Ag3Zn3Al (space group P63/m), (0001) surface, 8.9 Å film by DFT (PBEsol) (remark: doubtful) → electronic DOS in a window of about ±0.2 eV centered on the Fermi energy 0.312 states/eV per atom
RuRh2Pt (space group No. 99), (110) face, d_slab = 5.7 Å by DFT (PBEsol) → electronic DOS in a window of about ±0.2 eV centered on the Fermi energy 1.385 states/eV per atom
V3Mo2Cr4 (space group No. 164), (10-10) face, d_slab = 3.6 Å by hybrid DFT (HSE06) → electronic DOS in a window of about ±0.2 eV centered on the Fermi energy 0.646 states/eV per atom
La2BiTe (space group No. 141), (101) face, d_slab = 11.6 Å by r²SCAN+SOC → electronic DOS in a window of about ±0.2 eV centered on the Fermi energy 0.443 states/eV per atom
Pt4Sn (space group No. 74), (001) face, d_slab = 14.7 Å by r²SCAN+SOC → electronic DOS in a window of about ±0.2 eV centered on the Fermi energy 0.736 states/eV per atom
Tm, (001) film, thickness ~8 Å, La replacing the outermost Tm atoms by LDA (VWN) (remark: doubtful) → electronic DOS in a window of about ±0.2 eV centered on the Fermi energy 5.573 states/eV per atom, spin polarization near the Fermi level -55.24 %
Ti3IrRh2 (space group P4/mmm) by r²SCAN+D3(BJ) → electronic DOS in a window of about ±0.2 eV centered on the Fermi energy 1.024 states/eV per atom
TaRu3Al2 (space group No. 123), (110) face, d_slab = 6.5 Å by DFT (PBEsol) (remark: doubtful) → electronic DOS in a window of about ±0.2 eV centered on the Fermi energy 0.994 states/eV per atom
Cu3In (space group No. 194) by PBEsol+D3(BJ) → electronic DOS in a window of about ±0.2 eV centered on the Fermi energy 0.322 states/eV per atom
CaRu2GeAs (space group I4mm), (100) surface, 6.3 Å film by vdW-DF3-opt2 → electronic DOS in a window of about ±0.2 eV centered on the Fermi energy 0.797 states/eV per atom
SrNi3Ge2 (space group No. 194), (10-10) face, d_slab = 3.5 Å by DFT (PBEsol) → electronic DOS in a window of about ±0.2 eV centered on the Fermi energy 1.000 states/eV per atom
Al2VO5 (space group No. 63), (001) face, d_slab = 4.8 Å by DFT (PBEsol) → electronic DOS in a window of about ±0.2 eV centered on the Fermi energy 0.573 states/eV per atom, spin polarization near the Fermi level 100 %, largest on-site spin moment 0.745 Bohr magnetons